Computed values

formula & space group & system & method & γ_surf [J/m²] \\
\hline
Co4Ni & I4/m & (110) surface, 11.6 Å film & MEAM (force field) & 2.10 \\
CoVO4 & C2/m & (001)-oriented surface, 11.8-Å-thick slab & PET-OMat-S (machine-learned potential) & 0.47 \\